First-principles data

Q: What does r2SCAN give for the (10-17) surface of Ta<sub>3</sub>O (space group R-3c, No. 167)?
A: The specific surface energy is 2.30 J/m^2.

Q: What does r2SCAN give for the (111) surface of spinel V<sub>3</sub>O<sub>4</sub> (remark: may be polar)?
A: The specific surface energy is 1.67 J/m^2.

Task: estimate the r2SCAN result for the (105) surface of Mn2FeS3 (space group I4/mmm) (remark: may be polar).
Answer: specific surface energy 0.87 J/m^2

Q: What does r²SCAN+U give for the (310) surface of Ni2TiO4 (space group Fd-3m)?
A: The specific surface energy is 1.85 J/m^2.

Task: estimate the r2SCAN result for the (10-10) surface of Ba<sub>4</sub>BiFe<sub>5</sub>O<sub>13</sub> (space group P6<sub>3</sub>mc, No. 186) (remark: perhaps lowered by a distortion).
Answer: specific surface energy 0.80 J/m^2

Task: estimate the r2SCAN result for the (11-23) surface of Ga<sub>3</sub>VO<sub>7</sub> (space group R3m, No. 160) (remark: may be polar).
Answer: specific surface energy 1.24 J/m^2

Task: estimate the r2SCAN result for the (221) surface of Mn2C (space group Pbcn).
Answer: specific surface energy 2.01 J/m^2

Task: estimate the r2SCAN result for the (301) surface of MnCoAl<sub>2</sub> (space group I4/mmm, No. 139).
Answer: specific surface energy 1.98 J/m^2

Q: What does r2SCAN give for the (311) surface of TiW2Al (space group Fm-3m) (remark: perhaps lowered by a distortion)?
A: The specific surface energy is 1.88 J/m^2.

Q: What does r2SCAN give for the (011) surface of NbRe<sub>2</sub>Rh<sub>5</sub> (space group Pmmn, No. 59)?
A: The specific surface energy is 2.81 J/m^2.

Task: estimate the r2SCAN result for the (01-13) surface of Hf3C2N (space group P-3m1).
Answer: specific surface energy 2.17 J/m^2

Task: estimate the r2SCAN result for the (110) surface of MnCo<sub>2</sub>As (space group I-4, No. 82).
Answer: specific surface energy 0.93 J/m^2

Q: What does r2SCAN give for the (100) surface of VRhGe (space group Pnma, No. 62)?
A: The specific surface energy is 1.92 J/m^2.

Task: estimate the r2SCAN result for the (100) surface of TlNiO3 (space group Pnma).
Answer: specific surface energy 1.17 J/m^2

Q: What does r2SCAN give for the (10-10) surface of IrB (space group P-6m2, No. 187)?
A: The specific surface energy is 1.99 J/m^2.

Q: What does r2SCAN give for the (010) surface of Nb<sub>2</sub>V<sub>4</sub>O<sub>9</sub> (space group Cc, No. 9)?
A: The specific surface energy is 1.63 J/m^2.

Task: estimate the r²SCAN+rVV10 result for the (100) surface of Na<sub>2</sub>SrSnSe<sub>4</sub> (space group I-42m, No. 121).
Answer: specific surface energy 0.38 J/m^2

Q: What does r2SCAN give for the (110) surface of LaTh<sub>3</sub>Co<sub>8</sub> (space group P-4m2, No. 115)?
A: The specific surface energy is 1.48 J/m^2.

Q: What does r2SCAN give for the (01-15) surface of TeO3 (space group R-3c)?
A: The specific surface energy is 1.56 J/m^2.

Task: estimate the r2SCAN result for the (010) surface of K3SnTe3 (space group C2/m) (another cut) (remark: perhaps lowered by a distortion).
Answer: specific surface energy 0.32 J/m^2

Q: What does r2SCAN give for the (221) surface of K2NaScO3 (space group Cmme)?
A: The specific surface energy is 0.71 J/m^2.

Q: What does r2SCAN give for the (21-30) surface of Hf<sub>6</sub>MnBi<sub>2</sub> (space group P-62m, No. 189)?
A: The specific surface energy is 1.37 J/m^2.

Task: estimate the PBEsol result for the (01-11) surface of Nb<sub>4</sub>Mn<sub>6</sub>NiBe (space group P-3m1, No. 164) (ISPIN = 1).
Answer: specific surface energy 3.42 J/m^2

Q: What does PBEsol give for the (0001) surface of TiNb<sub>4</sub>Te<sub>2</sub>Se<sub>6</sub> (space group P6<sub>3</sub>/mmc, No. 194) (alternative termination)?
A: The specific surface energy is 0.78 J/m^2.

Q: What does r2SCAN give for the (1-10) surface of Ag<sub>3</sub>NiPd<sub>6</sub>Se<sub>8</sub> (space group P1, No. 1)?
A: The specific surface energy is 0.71 J/m^2.

Q: What does r2SCAN give for the (001) surface of Tc<sub>2</sub>Al (space group I4/mmm, No. 139)?
A: The specific surface energy is 2.80 J/m^2.

Q: What does r2SCAN give for the (102) surface of YFeC<sub>2</sub> (space group Amm2, No. 38)?
A: The specific surface energy is 1.69 J/m^2.

Q: What does r²SCAN+rVV10 give for the (112) surface of Mn<sub>4</sub>PdPt<sub>3</sub> (space group I4/mmm, No. 139)?
A: The specific surface energy is 2.37 J/m^2.

Q: What does r2SCAN give for the (20-21) surface of MoRu3 (space group P63/mmc)?
A: The specific surface energy is 2.95 J/m^2.

Q: What does r2SCAN give for the (110) surface of Co<sub>5</sub>Ni<sub>3</sub> (space group Pm-3m, No. 221)?
A: The specific surface energy is 2.55 J/m^2.

Q: What does r2SCAN give for the (001) surface of Y<sub>2</sub>O<sub>2</sub>(CN<sub>2</sub>) (space group Fmmm, No. 69)?
A: The specific surface energy is 0.84 J/m^2.

Q: What does r²SCAN+rVV10 give for the (001) surface of LiGaI4 (space group P21/c)?
A: The specific surface energy is 0.12 J/m^2.